First-principles data

A (100) film of CaPd4In2 (about 12 Å thick (on the ordered crystal's own axes), with Ba for the outermost Ca) was studied in HSE06, where its work function equals 3.21 eV.